DFT results

Crystal & Symmetry & System & Method & Remark & Result \\
\hline
LiZr2NiIn & Cmmm & - & MACE-MPA-0 (machine-learned potential) & - & Hill-averaged shear modulus G$_H$ 29.82 GPa; VRH-averaged elastic modulus E 75.77 GPa; Poisson's ratio (Voigt–Reuss–Hill average) 0.271; v$_L$ (polycrystal) 3.831 km s⁻¹; shear sound speed (polycrystalline) 2.149 km s⁻¹; Debye temperature derived from elastic moduli 268.4 K \\
AlCo$_2$Rh & P2/m & cell parameters taken from IrRhCo$_2$ & PBEsol & - & D(E) averaged from about 0.2 eV below to about 0.2 eV above E$_F$ 1.303 states/eV per atom; spin polarization ratio near the Fermi energy -60.10 %; max. atomic spin moment m$_s$ 1.570 μB \\
CdCl$_2$F$_2$K$_2$ & I4/mmm & - & PBEsol & - & E$_{form}$ -2.00 eV per atom \\
AlLi$_6$Pb$_5$ & P3m1 & - & PBEsol & doubtful: it includes the strain energy of another functional's geometry & E$_{form}$ -0.21 eV per atom \\
Co$_3$FeNi & Cm & - & PET-OMat-S (machine-learned potential) & - & bulk modulus B 170 GPa \\
Ge$_4$PbSi$_3$ & Pm & - & PET-MAD-S 1.6 (machine-learned potential) & - & lowest optical-branch frequency at the BZ center (negative for an imaginary mode) 32.85 cm-1 \\
TaIrO4 & P21/c & at 10 GPa & PBEsol & doubtful: the gap is so narrow that the bands may be inverted & electron effective mass 0.99 m_e \\
GaInN$_2$ & R$\bar{3}$m & - & PET-OMAD-S+D3(BJ) (machine-learned potential) & - & Hill-averaged shear modulus G$_H$ 105.7 GPa; VRH-averaged elastic modulus E 270.3 GPa; elastic tensor component C$_{11}$ 354.2 GPa; elastic tensor component C$_{12}$ 154.0 GPa; elastic tensor component C$_{13}$ 103.3 GPa; elastic tensor component C$_{33}$ 400.3 GPa \\
CdSe$_2$Sn & P4/mmm & - & r²SCAN & - & lattice parameter along the a axis 4.137 Å; lattice parameter c 5.839 Å; crystal density 6.464 g/cm³; mean nearest-neighbour distance 2.920 Å; shortest bond length from Se to its first coordination sphere 2.920 Å; longest Se bond length in the first coordination shell 2.925 Å \\
LaAl2Ge2 & P-3m1 & -0.75% biaxial strain in the (0001) plane & PBEsol & - & D(E) averaged from about 0.2 eV below to about 0.2 eV above E$_F$ 0.377 states/eV per atom; ΔE vs. the undeformed cell 0.915 meV atom⁻¹; average in-plane stress (tensile positive) -0.881 GPa \\
AsScSe$_2$Te & - & two-dimensional structure & HSE06+D3(BJ) & doubtful & EA 4.04 eV \\
NbO$_8$Zr$_3$ & Amm2 & - & SevenNet-l3i5 (machine-learned potential) & - & E$_{form}$ -3.03 eV per atom \\
CdS$_4$SeZn$_4$ & R3m & ε = -3.6% along [11$\bar{2}$0], all other strain components zero & MACE-MPA-0 (machine-learned potential) & - & ΔE vs. the undeformed cell 9.090 meV atom⁻¹; uniaxial stress (+ tensile, − compressive) -3.787 GPa \\
In6PAs5 & Pm & - & MACE-MPA-0 (machine-learned potential) & without LO-TO splitting & highest optical phonon frequency at Γ 295 cm-1 \\
calcite-type nickelous carbonate & - & shear strain of +4.5% between the [11$\bar{2}$0] and [1$\bar{1}$00] directions & mBJ & - & total magnetic moment per atom 0.00 Bohr magnetons per atom \\
Mo$_3$W$_2$ & C2/m & -1.5% uniaxial deformation along [100] & r²SCAN & - & lattice parameter along the a axis 10.05 Å; cell length b 3.172 Å; lattice parameter c 7.048 Å; crystal density 13.87 g/cm³; mean nearest-neighbour distance 2.718 Å; shortest bond length from W to its first coordination sphere 2.717 Å \\